According to HSE, defect chalcopyrite HgAl<sub>2</sub>S<sub>4</sub> has a theoretical band-gap energy of 3.13 eV.

At the HSE level, ullmannite-type BiIrS shows a theoretical band-gap energy of 1.43 eV.

At the HSE level, La<sub>4</sub>MnOS<sub>6</sub> [#186] shows a theoretical band-gap energy of 3.15 eV.

At the HSE level, alpha-NdB<sub>3</sub>O<sub>6</sub> (remark: 4f levels left out) shows a theoretical band-gap energy of 7.38 eV.

At the HSE level, Ho<sub>2</sub>CCl<sub>2</sub> [#164] (remark: 4f levels left out) shows a theoretical band-gap energy of 1.57 eV.

According to HSE, AgCuHgGeS<sub>4</sub> [#82] has a theoretical band-gap energy of 1.36 eV.

At the r2SCAN0 level, TlBH<sub>4</sub> [#137] shows a theoretical band-gap energy of 5.43 eV.

At the G0W0 with spin-orbit coupling level, CdZnTe2 [I-42d] shows a theoretical band-gap energy of 1.83 eV.

At the HSE level, SbS<sub>2</sub> [#4] shows a theoretical band-gap energy of 1.71 eV.

According to HSE, Bi<sub>3</sub>InTa<sub>4</sub>O<sub>16</sub> [#1] has a theoretical band-gap energy of 4.17 eV.

At the HSE level, Rb2HgSnTe4 [I-42m] shows a theoretical band-gap energy of 1.24 eV.

At the HSE level, Rb<sub>5</sub>AsS<sub>4</sub>Br<sub>2</sub> [#38] shows a theoretical band-gap energy of 3.44 eV.

According to an optimally tuned hybrid with spin-orbit coupling, Ga2SiTe [I-42d] has a theoretical band-gap energy of 1.25 eV.

According to HSE, KBePO<sub>4</sub> [#33] has a theoretical band-gap energy of 7.21 eV.

According to HSE, melilite-type Sr<sub>2</sub>ZnSi<sub>2</sub>O<sub>7</sub> has a theoretical band-gap energy of 5.81 eV.

According to r2SCANh, SrMn2P2 [I4/mmm] has a theoretical band-gap energy of 1.17 eV.